Computed values

LiBa$_2$TiO$_6$ [Fm-3m], same cell size and shape as LiBa$_2$RuO$_6$ / DFT-r2SCAN (remark: doubtful: two programs disagree under PBEsol) / net magnetization: 0.30 Bohr magnetons per atom